| formula | space group | system | method | largest eigenvalue of the on-site force-constant matrix (all other atoms held fixed) [eV/Å²] | on-site force constant along the intermediate principal axis (all other atoms fixed) [eV/Å²] | on-site force constant along the softest direction (all other atoms fixed) [eV/Å²] |
|---|---|---|---|---|---|---|
| hexagonal BN | - | C_N-C_B, at the measured lattice, charge 0, C2v symmetry, atom: the other of the defect's two C, with 1 C and 2 B as neighbours | r²SCAN | 66.9 | 57.6 | 9.57 |
| 2H-WSe2 | P63/mmc | Cl on Se's site next to O on Se's site, 2H polytype, at the measured lattice, charge 0, Cs symmetry, atom: the defect's Cl, with 3 W and 1 O as neighbours | r²SCAN | 9.94 | 7.54 | 2.96 |
| diamond-cubic Ge | Fd-3m | In on Ge's site next to interstitial Li, at the measured lattice, charge 0, C3v symmetry, atom: the defect's Li, with 9 Ge and 1 In as neighbours | r²SCAN | 3.42 | 2.77 | 2.72 |
| wurtzite GaN | P63mc | Al on Ga's site, charge 0, C3v symmetry, atom: the defect's Al, with 4 N as neighbours | r²SCAN | 21.8 | 21.7 | 20.4 |